According to GFN1-xTB (tight binding), laitakarite (Bi4Se3) (biaxially strained by +1% in the (0001) plane) has a lowest zone-center optical phonon frequency (negative if imaginary) of 25.77 cm-1.

At the r2SCAN meta-GGA level, Ba3SnS4 (Pmm2) (P = 4 GPa) shows an εs of 16.4.

At the GGA-PBEsol level, Zr2CuZn6 (P6/mmm) (on the lattice of Zr2AgZn6) shows a ρab (phonon-limited, 300 K) of 64.96 μΩ·cm, a c-axis resistivity due to electron-phonon scattering at 300 K of 22.09 μΩ·cm, an electron-phonon coupling parameter of 0.637 and an electronic MFP λe (T = 300 K) of 3.733 nm.

According to GGA-PBEsol, Zr2VCN2 (Cm) has a density of 6.735 g/cm^3, a mean nearest-neighbour (NN) spacing of 2.140 Å, a cell length a of 7.693 Å, a lattice parameter b of 3.049 Å, a lattice parameter c of 5.938 Å and a cell angle beta (conventional cell) of 104.6 deg.

At the r2SCAN meta-GGA level, Sr3Mg2As4 (C2/m) shows a heat of formation of -1.18 eV atom⁻¹.

According to r2SCAN meta-GGA, Ca2AuN (R3m) has an electron effective mass of 0.18 m_e.

According to GGA-PBEsol, CdGa4P4Se (R3m) (remark: doubtful) has a mean electronic dielectric constant ε∞ of 10.39, an isotropic average of the lattice thermal conductivity tensor at 300 K of 12.29 W/mK, a lattice thermal conductivity perpendicular to the c axis at 300 K of 16.09 W/mK, a lattice contribution to the c-axis thermal conductivity at 300 K of 4.707 W/mK, an orientation-averaged phonon thermal conductivity at 300 K for isotopically pure material of 12.82 W/mK and a direction-averaged n(0) of 3.224.

At the GGA-PBEsol level, K5AgO2Po (P4/mmm) shows an elastic tensor component C13 of 14.79 GPa, an elastic tensor component C33 of 48.00 GPa, an elastic tensor component C44 of 7.56 GPa, a Hill-averaged Poisson ratio of 0.296, a polycrystalline longitudinal elastic wave velocity vl of 3.331 km/s and a speed of sound (shear waves, polycrystal) of 1.792 km/s.

According to HSE06 hybrid DFT, Sc2CdGa (Fm-3m) has a DOS within ~0.2 eV of EF of 0.520 states/eV per atom and an average Fermi velocity of 4.369 10⁵ m/s.

At the rev-vdW-DF2 level, HfRuIrAl (F-43m) (on the lattice of TiRuIrAl) (remark: doubtful: the gap is so narrow that the bands may be crossed or inverted) shows a calculated Eg of 0.08 eV.

At the GGA-PBEsol level, LaLu3O6 (Pmn21) (biaxially strained by +2% in the (100) plane) shows a calculated minimum direct energy gap of 2.420 eV.

At the r²SCAN+D3(BJ) level, CaOBr (C2/m) shows a largest normal-mode wavenumber at the simulation cell's Brillouin-zone center of 880.8 cm-1.